| Crystal | Space group | Case | Functional | Remark | Electron affinity [eV] |
|---|---|---|---|---|---|
| rhombohedral KLaSSe(11-20) surface | R3m | 8.6 Å thin film | r²SCAN+SOC | - | 1.90 |
| orthorhombic SrHN(010) surface | Pnma | 9.7 Å thin film | DFT-LDA | - | 1.12 |
| CdZnO2 | Pna21 | (100) surface, 14.7 Å film | DFT (PBEsol) | - | 5.31 |
| V2MnBr6 | C2/m | sheet, 1 layer | HSE06 hybrid DFT | not the ground state | 2.89 |
| rhombohedral germanium monophosphide | R3m | ultrathin sheet, 3-layer-thick film | HSE06+D3(BJ) | doubtful | 4.36 |
| monoclinic MgSnSi2O6(001) surface | C2/c | 5.1 Å thin film | r2SCAN meta-GGA | - | 2.20 |
| monoclinic Rb2MoO2S2(001) surface | C2/c | 8.4 Å thin film | DFT-LDA | - | 3.37 |
| orthorhombic lead disulfide(001) surface | Pnnm | 10.9 Å thin film | HISS | - | 3.72 |
| monoclinic bismuth orthoniobate(010) surface | C2/c | 11.2 Å thin film | DFT (PBEsol) | - | 4.67 |
| Hf2TiSiC4 | P3m1 | (11-20) surface, 8.5 Å film | r2SCAN meta-GGA | - | 2.69 |
| inverse perovskite Sr3GeO(001) surface | Pnma | 10.6 Å thin film | PBEsol+D3 | - | 0.32 |
| monoclinic WMoO6 | Pm | ultrathin sheet, 1 ML | rev-vdW-DF2 | doubtful | 7.24 |
| orthorhombic CdHg2Zn2Se5(100) surface | Imm2 | 4.2 Å thin film | vdW-DF2 | - | 3.80 |
| orthorhombic MgHf2O5(001) surface | Cmcm | 10.4 Å thin film | r2SCAN meta-GGA | - | 1.46 |
| monoclinic InAlSe2(010) surface | C2/c | 12.1 Å thin film | HISS | - | 5.21 |
| trigonal Ca2CdI6 | P-31m | ultrathin sheet, 2-layer-thick film | TASK | - | 3.13 |
| monoclinic MgCd4Se5(010) surface | Cm | 6.4 Å thin film | r²SCAN+D4 | - | 3.85 |
| K2PtAs2 | Cmcm | (100) surface, 12.6 Å film | DFT-LDA | - | 2.01 |
| orthorhombic CaAg2SiSe4(100) surface | I222 | 3.5 Å thin film | HSE06 hybrid DFT | - | 3.52 |
| rhombohedral Cs5CuSb2(11-20) surface | R-3m | 15.9 Å thin film | DFT-LDA | - | 1.40 |
| MgBeCd2Te4 | Cm | (010) surface, 8.8 Å film | r2SCAN meta-GGA | - | 3.33 |
| K2NiO2 | - | (110) film, about 11 Å thick, with Mn for the outermost Ni | r2SCAN meta-GGA | - | 2.60 |
| orthorhombic Pb2CdSeTe2(010) surface | Imm2 | 6.2 Å thin film | DFT-LDA | - | 4.26 |
| orthorhombic GeSi3(100) surface | Pmmn | 9.7 Å slab, dangling bonds saturated with H | r2SCAN meta-GGA | - | 3.45 |